| Crystal | Space group | Case | Theory | Cleavage energy [J m⁻²] |
|---|---|---|---|---|
| β-magnesium chloride | - | two-dimensional crystal, number of layers: 2 | PBE+D3(BJ) | 0.21 |
| CuTe2Cl | P2_1/c, #14 | two-dimensional crystal, number of layers: 3 | PBE+D3(BJ) | 0.46 |